Computed values

orthorhombic CH5NTeZn [Pbca]
functional: r2SCAN+rVV10
me*: 0.48 mₑ